Computed values

We ran DD-RSH-CAM on Y replacing Sb in orthorhombic Sb2S3 (Wyckoff position 4c, coordinated by 5 S at an average distance of 2.70 Å) and found that its distance from the Y atom to its nearest neighbour, S (charge +2) is 2.69 Å, its displacement of the Y atom from the lattice site (charge +2) is 0.89 Å, its distance from the Y atom to its nearest neighbour, S (charge 0) is 2.74 Å, its displacement of the Y atom from the lattice site (charge 0) is 0.45 Å, its distance from the Y atom to its nearest neighbour, S (charge -2) is 2.75 Å and its displacement of the Y atom from the lattice site (charge -2) is 0.43 Å.